{"compound": "bare TiN (100) substrate", "system": "Cl atom (bonded to Sn, and to Ti of the surface; one of 4 alike) of intact adsorbed SnCl4, surface coverage 0.86 nm⁻²", "method": "PBEsol ΔSCF on r²SCAN+rVV10 geometries", "remark": "not checked against measurements", "Cl 2p3/2 binding energy shift relative to Cl bonded to Sn in gas-phase SnCl4 (work function of the adsorbate-free surface added) [eV]": -4.50}
{"compound": "OH-terminated m-ZrO2(-111) (4.5 bridging OH nm⁻²)", "system": "Cl atom (in Cl4Ta; bonded to Ta, and to Zr of the surface; accepting an H bond from O; Cl-Ta 2.63 Å, Cl-surface Zr 2.75 Å) of the adsorbed product of the step O-H* + TaCl5 → O-TaCl4* + HCl, surface coverage 0.75 nm⁻²", "method": "r²SCAN ΔSCF on r²SCAN+rVV10 geometries", "remark": "not checked against measurements; the product may have lower forms", "core-level Cl 2p3/2 binding-energy shift relative to Cl bonded to Ta in gaseous TaCl5, a mean over 5 such atoms [eV]": -2.87, "initial-state contribution to the Cl 2p3/2 XPS shift relative to Cl bonded to Ta in the isolated TaCl5 molecule, averaged over 5 such atoms [eV]": -1.86, "screening contribution to the Cl 2p3/2 CLS with respect to Cl bonded to Ta in TaCl5(g), averaged over 5 such reference atoms [eV]": -1.01}
{"compound": "Ru(0001), with a full layer of H in fcc hollows", "system": "Cl atom (bonded to Al; one of 2 alike) of intact adsorbed AlMeCl2, coverage 0.99 per nm²", "method": "RPBE ΔSCF on r²SCAN+rVV10 geometries", "remark": "not checked against measurements", "core-level Cl 2p3/2 binding-energy shift (relative to Cl bonded to Al in gaseous AlMeCl2, after adding the adsorbate-free surface's work function) [eV]": -2.93}
{"compound": "hydroxylated (0001) surface of wurtzite ZnO with 5.6 bridging OH groups per nm²", "system": "Cl atom (in Cl2HSi; bonded to Si; Cl-Si 2.11 Å) of reacted SiHCl3 (split into Cl2HSi (on O) and Cl (on Zn)), surface coverage 0.92 nm⁻²", "method": "r²SCAN ΔSCF on r²SCAN+rVV10 geometries", "remark": "not checked against measurements; the slab has an unscreened polarization field; other products may be lower", "Cl 2p3/2 binding energy minus that of Cl bonded to Si in gaseous SiHCl3 [eV]": -3.25, "ΔBE_initial(Cl 2p3/2) vs. Cl bonded to Si in SiHCl3(g) [eV]": -1.76, "Cl 2p3/2 core-level shift minus its initial-state part, relative to Cl bonded to Si in gas-phase SiHCl3 [eV]": -1.49}